DFT results

Task: estimate the HSE06 (relaxed in HSE06) + transition-state theory with r2SCAN prefactors result for O-site vacancy in the amorphous phase of InGaZnO4 (168-atom supercell, sample 6) (remark: a learned potential made the glass; not checked against measurements).
Answer: log10 D (cm²/s) at 100 °C, q = +2 -19.7, log10 D (cm²/s) at 200 °C, q = +2 -15.7, log10 D (cm²/s) at 300 °C, q = +2 -13.3 and log10 D (cm²/s) at 400 °C, q = +2 -11.6